crystal & case & method & closest C-Rh separation at the solute atom [Å] & C solute charge from Bader analysis [e] & site volume of the C solute from Voronoi tessellation [Å3] \\
\hline
C-doped Σ7 (321)[$\bar{1}$11] symmetric tilt grain boundary in fcc Rh & most stable site, one solute atom per 0.81 nm² & r2SCAN & 1.95 & -0.52 & 9.6 \\